Calculated properties

According to r2SCAN, rhombohedral Ga4NP2As [R3m] has a lattice constant a of 3.744 Å, a lattice constant c of 36.70 Å, a density of 4.805 g/cm³ and a mean distance to the nearest neighbour of 2.218 Å.

At the HSE06 level, cubic CsRbSe [F-43m] shows a lattice constant a of 8.276 Å, a density of 3.484 g/cm³ and a mean distance to the nearest neighbour of 3.584 Å.

At the r2SCAN level, orthorhombic Ti2PtPdSi2 [Pmn2_1] shows a lattice constant a of 3.785 Å, a lattice constant b of 6.346 Å, a lattice constant c of 7.366 Å, a density of 8.510 g/cm³ and a mean distance to the nearest neighbour of 2.479 Å.

At the r2SCAN+D3(BJ) level, 2H-TaS2 [P63/mmc] (+3% uniaxial strain along [1-100]) shows a lattice constant a of 3.387 Å, a lattice constant c of 12.07 Å, a density of 6.922 g/cm³, a mean distance to the nearest neighbour of 2.466 Å, a shortest distance from S to its first shell of neighbours of 2.466 Å and a longest distance from S to its first shell of neighbours of 2.494 Å. Experimentally, unstrained TaS2 (2H (C27), P63/mmc) has a = 3.316 Å. Experimentally, unstrained TaS2 (hexagonal, P63/mmc) has a density of 6.86 g/cm³.